First-principles data

* Li6Sb2S7 (space group C2/m): DFT-r2SCAN worst-axis ρ_0λ 358 ×10⁻¹⁶ Ω m²
* ScZrSb2 (space group R-3m): r²SCAN+rVV10 per-atom electron population of the occupied Sc(3d) states 1.9, occupied Sc 3d band centre relative to E_F -2.64 eV, per-atom electron population of the occupied Zr(4d) states 3.1, occupied Zr 4d band centre relative to E_F -2.79 eV, per-atom electron population of the occupied Sb(5s) states 1.6, occupied Sb 5s band centre relative to E_F -10.03 eV
* BiO2 (space group Pnna): DFT-r2SCAN CBM effective mass 1.10 mₑ
* Bi2Zr2O7 (space group Fd-3m): DFT-r2SCAN B/G ratio 2.17, longitudinal sound velocity 5.91 km s⁻¹, transverse acoustic velocity 3.16 km s⁻¹, average sound velocity 3.53 km s⁻¹, Debye temp. 436 K, κ_min 1.2 W m⁻¹ K⁻¹